Computed values

Compound  Space group  Case  experiment  Method  Remark  Result
SnTiS4  P2/m  atomically thin sheet, 1L  -  PBE+D3(BJ)  -  EA 6.28 eV
Cs2AgInCl4F2  I4/mmm  -  -  r2SCAN meta-GGA  doubtful  hole effective mass (harmonic mean over directions) 0.799 mₑ
hafnon (HfSiO4)  -  (110)-oriented surface, 7.0 Å thick film  -  r2SCAN+D3(BJ)-ATM  -  EA 3.30 eV
wurtzite GaSb(11-20) slab  P63mc  4.3 Å thick film  GaSb (F-43m): ionisation energy = 4.8 eV (photoemission threshold)  revPBE+D3(BJ)  -  VBM depth below vacuum 5.00 eV
WZrC  P3m1  Hf-for-Zr substitution (HfZr), 1/9 substitution  -  DFT (PBE)  -  energy of substitution -0.21 eV
Fe3Co3LiSi4  R3m  -  -  DFT (PBE)  -  heat of formation -0.40 eV/atom
TiVW2O10  Pmm2  -  -  DFT (PBE)  -  density 6.050 g cm⁻³; average distance from each atom to its closest neighbor 1.837 Å; unit cell dimension a 3.723 Å; lattice constant b 7.359 Å; cell length c 6.277 Å; average distance d_avg from Ti to the 4 nearest atoms 1.958 Å
Ge3N4  I-43d  -  Ge3N4 (phase not stated): formation enthalpy = -61.9 kJ/mol (298 K)  DFT (PBEsol)  -  heat of formation -0.11 eV/atom
Cu2CeGe2(100) slab  I4/mmm  6.2 Å thick film  -  DFT (PBEsol)  -  magnetic moment per atom 0.18 Bohr magnetons per atom
RbC8(10-10) slab  P6/mmm  12.8 Å thick film  -  PW91  -  workfunction 2.48 eV
Al3PSb2  Cm  Hg-for-Al substitution (HgAl) (next to 2 P and 2 Sb), 1/15 substitution  -  DFT (PBEsol)  -  unit cell dimension a 7.275 Å; lattice constant b 12.60 Å; cell length c 4.174 Å; average distance from the dopant site to its 4 nearest neighbors 2.664 Å; change in average atomic volume 0.834 %
PdCo3  Pmm2  -  -  DFT-LDA  -  mean density of states in a window of roughly ±0.4 eV centred on EF 0.937 states/eV per atom; spin polarization around the Fermi energy -54.79 %; highest spin moment of any atom 1.730 Bohr magnetons
ordered Hf0.5Zr0.5O2(010) slab  P21/m  3.6 Å thick film  -  DFT (PBE)  -  average distance from each atom to its closest neighbor 1.996 Å; separation of the film's two opposite outermost atomic planes 1.925 Å; shortest interatomic distance 1.993 Å
MoTiC2  P-6m2  (11-20) surface, 5.4 Å film  -  DFT (PBE)  doubtful: it includes the strain energy of another functional's geometry  surface energy 2.11 J/m^2
PtPd3Ge2Si2  Pm  -  -  DFT (PBE)  doubtful: it includes the strain energy of another functional's geometry  heat of formation -0.46 eV/atom
β-Si3N4  -  C-for-N substitution (CN) (site 1 of 2), 1/16 substitution  -  DFT (PBEsol)  -  total magnetization of the cell 1 Bohr magnetons; highest spin moment of any atom 0.222 Bohr magnetons